Ti6Ga2C (P4/mmm), +2% uniaxial strain along [001], other dimensions held
functional: rMS-RPBEl
average DOS within approximately ±0.2 eV of the Fermi level: 0.992 states/eV per atom

Pb2GeSn (P3m1), -1.6% biaxial strain in the (0001) plane
functional: r2SCAN+SOC
average DOS within approximately ±0.2 eV of the Fermi level: 0.160 states/eV per atom

CdNi$_2$Si$_2$ (I4/mmm, No. 139)
functional: HSE
average DOS within approximately ±0.2 eV of the Fermi level: 0.376 states/eV per atom

W$_2$MoGeC$_4$ (P3m1, No. 156), (11-20)-plane biaxial strain: +1%
functional: HSE03
average DOS within approximately ±0.2 eV of the Fermi level: 0.365 states/eV per atom
E$_{strained}$ − E$_{unstrained}$: 2.716 meV per atom
average of the two in-plane principal stresses (tension taken as positive): 3.777 GPa

PdSb2 (Pnnm), +2.4% uniaxial strain along [010], other dimensions held
functional: SCAN
average DOS within approximately ±0.2 eV of the Fermi level: 0.374 states/eV per atom
E$_{strained}$ − E$_{unstrained}$: 7.651 meV per atom
applied uniaxial stress (σ > 0 for tension): 4.150 GPa

HfCoNiSi3 (R3m), at 8 GPa
functional: HSE
average DOS within approximately ±0.2 eV of the Fermi level: 0.255 states/eV per atom

AgLaSn (P6$_3$/mmc, No. 194), lattice fixed to that of MgLaSn
functional: optB88-vdW
average DOS within approximately ±0.2 eV of the Fermi level: 0.554 states/eV per atom

CaGeC (P4/nmm, No. 129)
functional: SOGGA
average DOS within approximately ±0.2 eV of the Fermi level: 0.262 states/eV per atom
orientationally averaged unscreened plasma frequency: 2.568 eV
basal-plane Drude plasma energy ħω_p: 2.505 eV
bare c-axis plasma frequency ω$_p$,c: 2.690 eV
direction-averaged resistivity scaling figure of merit (ρ$_{0λ}$): 33.82 10⁻¹⁶ Ω m²
basal-plane ρλ: 34.30 10⁻¹⁶ Ω m²